Calculated properties

pyrochlore Y2Mn2O7 by r2SCAN+U -> mass density 5.45 g/cc, formation energy ΔEcp relative to the most competing phases -53 meV/atom
Ta3Ni4 in I4/mmm by r²SCAN -> mass density 13.49 g/cc, cohesive energy (E_coh) 6.34 eV atom⁻¹, density of states at the Fermi energy 0.467 per eV per atom
Sb3Te5 in R-3m by r2SCAN+rVV10 -> mass density 6.52 g/cc, formation energy ΔEcp relative to the most competing phases 59 meV/atom, cohesive energy (E_coh) 2.67 eV atom⁻¹, density of states at the Fermi energy 0.54 per eV per atom
vanadium(III) oxide in Ibca by r2SCAN+U -> mass density 4.78 g/cc, formation energy ΔEcp relative to the most competing phases -45 meV/atom [lab value: V2O3 (corundum, R-3c): density 4.87 g/cm³ (given as specific gravity)]